r2SCAN molecular dynamics gives one impact of a neutral 25 eV Ar atom on SiO2 α-quartz (0001) surface with 9.7 geminal SiOH per square nanometre after addition of 2.8 HCl per square nanometre (perpendicular incidence, target point 0.1 Å from the highest Si, line 1.83 Å from H lying 1.2 Å above the top and 1.46 Å from H lying 0.7 Å above the top, substrate at 0 K) (remark: not checked against measurements; one trajectory, not a mean) a θ_out of reflected Ar w.r.t. the surface normal of 46 ° and an angle through which the reflected Ar projectile is deflected from its original direction of 134 °.

r2SCAN molecular dynamics gives one impact of a neutral 25 eV Ar atom on initially bare monoclinic HfO2(-111), after adding 10.7 HF per nm² (perpendicular incidence, target point 0.1 Å from the highest Hf, line 1.08 Å from F lying 1.5 Å above the top and 1.79 Å from F lying 0.9 Å above the top, substrate at 0 K) (remark: not checked against measurements; one trajectory, not a mean) a θ_out of reflected Ar w.r.t. the surface normal of 32 °, an angle through which the reflected Ar projectile is deflected from its original direction of 148 ° and an exit angle of the HF ejected from the front (from the normal) of 43 degrees.